Computed values

When an H atom (neighbours Zn at 1.83 Å (which has 5 O), Ga at 2.04 Å (4 O); nearest O at 2.30 and 2.33 Å) with the most spin in its sphere at interstitial H (charge 0; as H on metal; nearest metals Zn at 1.8 Å, Ga at 2.0 Å, Zn at 2.7 Å, In at 3.1 Å and Ga at 3.1 Å) in a-InGaZnO4 obtained at a quenching rate of 270 K ps⁻¹ is calculated with LAK on r2SCAN geometries (remark: a learned potential made the glass; the structure isn't a minimum in HSE06; this form is never the stable one in HSE06), the net s spin on the atom (in its PAW sphere) is 0.257 electrons.